DFT results

- reactant complex of the gas-phase reaction Al(CH3CH(CH3)O)(CH3)2 + cyclo[NHSiH2NHSiH2] → Al(cyclo[NSiH2NHSiH2])(CH3CH(CH3)O)(CH3) + CH4, singlet; second reactant: a molecular model of a silazane ring of two Si; surface modeled: silicon nitride: ωB97X-D3(BJ) (remark: a structure keeps a stray imaginary mode) entropy at 298 K and 1 bar relative to the separated reactants -197.3 J/(mol K)
- tetragonal O₂Zr, substitutional germanium impurity at the zirconium site (Ge_Zr), atoms exchanged with reservoirs of the pure elements: rev-vdW-DF2 with HSE06 band edges (remark: not checked against measurements) formation energy with Fermi level in mid gap 5.98 eV, most stable charge with Fermi level in mid gap 0.00 e
- zincblende ZnS(110) surface with one H₂S adsorbed per surface Zn atom and 1/3 of the molecules dissociated to SH + H, band of the wag of SH2 bonded to Zn (the lower in wavenumber of 2 such; 3 modes per cell), simulation cell of 1.2 nm²: r²SCAN+rVV10 (remark: not checked against measurements) infrared intensity (per cell, field normal to the surface) 9.3 km/mol
- fluorine-on-oxygen substitutional defect in amorphous indium-gallium-zinc oxide (In:Ga:Zn molar ratio of 1:3:6), mean across sites, EF at CBM, reservoirs ½F₂ and ½O₂: HSE06 hybrid DFT (remark: a learned potential made the glass; not checked against measurements) formation energy (charge +1) -0.50 eV
- bare Ir(111), surface Ir atom (bonded to 9 Ir, and to N of the adsorbate; 0.1 Å above the adsorbate-free surface's top heavy atom; one of 3 alike) beside reacted Sn(NMe2)4 (split into C6H18N3Sn (on Ir) and C2H6N (on Ir)), coverage 0.98 per nm²: r²SCAN ΔSCF on r²SCAN+rVV10 geometries (remark: its lab check passed, but had no case like this; other products may be lower) core-level Ir 4f7/2 binding energy (from the Fermi level, calibrated to one measured line) 60.67 eV, core-level Ir 4f7/2 binding-energy shift (relative to the substrate's own line) -0.14 eV, initial-state part of the Ir 4f7/2 shift (relative to the substrate's own line) -0.24 eV, final-state (screening) part of the Ir 4f7/2 shift (relative to the substrate's own line) 0.10 eV
- an antiparallel bilayer of HfS2 midway between AbC AcB and AbC BaC stacking, at -2% biaxial strain, sites lettered from the bottom, anions in capitals: DFT-LDA (remark: not checked against measurements) energy relative to AbC AcB stacking 10.20 meV per unit cell, interlayer spacing between the facing atomic planes 2.955 Å
- P42/nmc HfO₂ containing 12.5 cation% W and compensating cation vacancies on 6.25% of the cation sites, zero pressure, one Hf₂₆W₄O₆₄ SQS: r²SCAN+rVV10 (remark: the tetragonal cell is distorted, and is tetragonal only on average) effective coordination number of W 5.5, mean bond length of W 1.897 Å, effective coordination number of Hf 6.7, mean bond length of Hf 2.135 Å, effective coordination number of O 3.0, mean bond length of O 2.085 Å
- silylation channel of the gas-phase VOCl₃ + Si₂H₆ reaction leading to VO(SiH₃)Cl₂ + SiH₃Cl: ωB97X-D3(BJ) (remark: a species has a lower, rearranged form) reaction entropy at 298 K and 1 bar 17.3 J/(mol K), zero-point contribution to the reaction enthalpy 1.3 kJ/mol
- MgTlY (space group P6̄2m, No. 189), relaxed using the r2SCAN functional: PBEsol + Boltzmann transport with a constant mean free path (remark: not checked against measurements) transverse orbital magnetoresistance Δρ/ρ (averaged over three axes, with field times mean free path at 100 T nm) 2.4 %, transverse orbital magnetoresistance Δρ/ρ (averaged over three axes, with field times mean free path at 1000 T nm) 110 %, longitudinal orbital magnetoresistance Δρ/ρ (averaged over three axes, with field times mean free path at 100 T nm) 0.57 %, longitudinal orbital magnetoresistance Δρ/ρ (averaged over three axes, with field times mean free path at 1000 T nm) 11 %
- wet-etch step in which aqueous H₃O⁺ hydrolyzes the Si-C bond of a SiF₃-CH₂SiH₃ cluster representing SiC or SiCO, extra explicit waters: 3, etchant: 1 M, mechanism: associative, path: alternative to the lowest found: DLPNO-CCSD(T)/CBS//B3LYP-D4 plus ωB97M-V/SMD solvation (remark: this method missed its lab check; probably too high, as the hydronium must stay beside the bond) Gibbs energy barrier at 25 °C (largest rise from the reactants or any minimum reached first) 200.3 kJ/mol
- bare amorphous InGaZnO4, Al atom (bonded to 3 C, and to O of the surface) of intact adsorbed AlEt3, coverage 0.86 per nm²: r²SCAN ΔSCF on r²SCAN+rVV10 geometries (remark: its lab check passed, but had no case like this; one small patch, and a learned potential made the glass; its calibration, in a metal, may not carry over; at best metastable, as a reacted form is lower) core-level Al 2p3/2 binding energy (from the vacuum level of the adsorbate-free surface, calibrated to one measured line) 78.70 eV
- Mo (space group Im3̄m, No. 229), surface step with line direction [1̄11] on the (211) plane, unreconstructed, monatomic step, from vicinal (523), terrace width 11.1 Å: LDA on rescaled PBEsol geometries (remark: such dipoles came out smaller than the few measured ones) step dipole moment per period (positive if it lowers the work function) -0.047 D
- α-cristobalite SiO₂ (101) with silanol number αOH = 4.9 nm⁻² (single silanols), surface O atom (bonded to Si, and to Al of the adsorbate; 0.3 Å below the adsorbate-free surface's top heavy atom) beside the adsorbed product of the step O-AlMe(OiPr)* + H → O-AlMe(OCMe2)* + H2 (earlier: AlMe2(OiPr) monomer binds at O-H and loses Me as CH4), adsorbed at an areal density of 0.61/nm²: HSE06 ΔSCF on r²SCAN+rVV10 geometries (remark: its lab check passed, but had no case like this; the product may have lower forms) core-level O 1s binding energy (from the vacuum level of the adsorbate-free surface, calibrated to one measured line) 536.70 eV, core-level O 1s binding-energy shift (relative to the substrate's own line) -1.25 eV
- the gas-phase dissociative electron attachment e⁻ + SiH(OH)3 → SiH(OH)2⁻ + OH: B2GP-PLYP-D3(BJ)//ωB97X-D3(BJ) (remark: not checked against measurements) thermochemical threshold energy at 0 K 4.73 eV
- gas-phase dissociative ionization e⁻ + LaCl2(OiPr) → LaCl(OiPr)⁺ + Cl + 2 e⁻: ωB97M-V//ωB97X-D3(BJ) (remark: not checked against measurements) thermochemical threshold energy at 0 K 10.54 eV
- gas-phase dissociation AsMe⁺ → As + CH3⁺: ωB97M-V//ωB97X-D3(BJ) (remark: not checked against measurements) dissociation energy at 0 K 3.68 eV
- the reactant complex of the gas-phase silylation AlF3 + SiH4 → Al(SiH3)F2 + HF, singlet: ωB97M-V//ωB97X-D3(BJ) (remark: not checked against measurements) enthalpy at 298 K relative to the separated reactants -31.5 kJ/mol
- dissociative electron attachment to gas-phase BCl₂(OH₂) yielding BCl(OH₂)⁻ + Cl: ωB97M-V//ωB97X-D3(BJ) (remark: not checked against measurements) thermochemical threshold energy at 0 K 3.31 eV
- pseudomorphic Cu overlayer on clean cubic TaN(100): rev-vdW-DF2 (remark: the same calculation in r2SCAN+rVV10 missed its lab check on wetting; depends on the slab's thickness, as the crystal is unstable; includes a change of the substrate itself; a form with a torn or sheared substrate is lower; a soft, vacancy-free slab, unlike the real crystal; the slab's layers can slide, which moves energies by 0.2 eV) energy per atom to add monolayer 2 from the unstrained bulk metal -0.27 eV
- the gas-phase protolysis SiHCl3 + HCOOH → SiHCl2OCHO + HCl: PBE0-D3(BJ)//ωB97X-D3(BJ) (remark: the same calculation in ωB97M-V missed its lab check on activation energies) activation enthalpy at 298 K (from separated reactants, singlet path) 58.0 kJ/mol
- gas-phase DEA channel WF₂(NH₂) + e⁻ → WF₂ + NH₂⁻: CCSD(T)//ωB97X-D3(BJ) (remark: not checked against measurements; a ground state's spin is unsure) thermochemical threshold energy at 0 K 3.07 eV
- polar o-ZrO₂ co-doped on the cation sublattice with Y (3.12%) and Ta (3.12%), no applied stress, one quasirandom Zr₃₀YTaO₆₄ supercell, single-domain homogeneous reversal by way of the T phase (P4_2/nmc): r²SCAN+rVV10 (remark: this method missed its lab check; real films switch at far lower fields) intrinsic coercive field from the path's steepest slope (forward) 10.4 MV/cm, intrinsic coercive field from the path's steepest slope (backward) 10.5 MV/cm
- alpha-Al2O3 (space group R-3c), interstitial O next to interstitial O, charge -1, spin 1/2, about C1 symmetry, nucleus: O with 3 Al at 1.82 to 1.92 Å and 1 O at 1.90 Å, part of the defect, 1.9 Å from the atom with the most spin: PBEsol on HSE06 geometries (remark: this charge is never the stable one) isotropic ¹⁷O hyperfine coupling a -38.1 MHz, axial ¹⁷O hyperfine coupling b (A∥ = a + 2b) -70.4 MHz, quadrupole coupling eQVzz/h of ¹⁷O -4.77 MHz, net spin on the atom (in its Voronoi cell) 0.407 electrons
- arsenic–selenium neutral-atom pair in isolation, lowest electronic state found, interaction energy divided by the bare nuclear Coulomb repulsion: scalar-relativistic r²SCAN (remark: not checked against measurements) screening function (1.2 Å apart) 0.00380, screening function (1.3 Å apart) 0.00259, screening function (1.4 Å apart) 0.00167, screening function (1.5 Å apart) 0.000983, screening function (1.6 Å apart) 0.000480, screening function (1.8 Å apart) -0.000132
- CH3Br adsorbed on Al-terminated γ-TiAl(110): optB88-vdW//rev-vdW-DF2 (remark: the same calculation in rev-vdW-DF2 missed its lab check) adsorption energy (negative if bound) -0.41 eV, formation energy (against CH4(g), HBr(g) and H2(g)) 0.32 eV
- reaction in water in which peracetic acid oxidizes the Si–Si bond of SiH(OH)₂–SiH₃ (a molecular model of silicon), stepwise oxidative pathway, 1 M etchant, 3 added explicit waters: ωB97M-V/SMD//B3LYP-D4 (remark: this method missed its lab check) Gibbs energy barrier at 25 °C (largest rise from the reactants or any minimum reached first) 71.9 kJ/mol, log10 of the Eyring rate per bond in s⁻¹ (25 °C, 1 mol/L of etchant) 0.2, log10 of the second-order Eyring rate constant per bond in L mol⁻¹ s⁻¹ (25 °C, dilute limit) 0.2
- InAs (F-43m) at a substitutional Ge doping level of 2.8×10²⁰ cm⁻³ (As-site dopant fraction x = 1.56%), neutral dopant repeated periodically, cell clamped at the dopant-free r2SCAN+rVV10 lattice, SO coupling ignored: r2SCAN meta-GGA (remark: not checked against measurements) Fermi level below the valence band edge (undoped host with as many holes in rigid bands) 0.115 eV, density of states at the Fermi level (undoped host with as many holes in rigid bands) 3.7e+21 per eV per cm³
- reaction CHCHCHCHCHO* + O* → CHCHCHCHCO* + OH* on the Co(0001) surface: harmonic transition-state theory on RPBE//rev-vdW-DF2 log10 of the forward rate constant in s⁻¹ (200 °C, per site at unit coverages) 2.0, log10 of the forward rate constant in s⁻¹ (300 °C, per site at unit coverages) 4.0, log10 of the forward rate constant in s⁻¹ (400 °C, per site at unit coverages) 5.4, log10 of the backward rate constant in s⁻¹ (300 °C, per site at unit coverages) 4.7
- wurtzite GaN, (0001) film at -1% biaxial strain, lowest unconstrained path found for polarization reversal in 48 formula units: HSE06 on r²SCAN+rVV10 geometries theoretical band gap (at the transition state) 3.27 eV
- added oxygen atom in amorphous W₃₆Si₁₄N₅₀, in one cell, at the highest saddle of the easiest endless path, with nearby atoms W 2.01, W 2.03, W 2.06, Si 2.11, N 2.23 Å away: r2SCAN meta-GGA (remark: a learned potential made the glass; no mode is imaginary here, as the unstable one also moves the host) vibrational frequency of O in the fixed host (lowest of three modes) 390 cm⁻¹, vibrational frequency of O in the fixed host (middle of three modes) 588 cm⁻¹, vibrational frequency of O in the fixed host (highest of three modes) 621 cm⁻¹
- Si(CF₃)⁻ + CF₃ channel of dissociative attachment to Si(CF₃)₂ in the gas phase: PBE0-D3(BJ)//ωB97X-D3(BJ) (remark: not checked against measurements) thermochemical threshold energy at 0 K 0.83 eV
- rhenium–mercury neutral-atom pair in isolation, zero of energy at infinitely separated atoms, lowest electronic state obtained: scalar-relativistic Hartree-Fock (remark: not checked against measurements; lacks spin-orbit coupling, which matters here) interaction energy (2 Å apart) 7.457 eV, interaction energy (2.2 Å apart) 3.807 eV, interaction energy (2.4 Å apart) 2.112 eV, interaction energy (2.6 Å apart) 1.170 eV, interaction energy (2.8 Å apart) 0.681 eV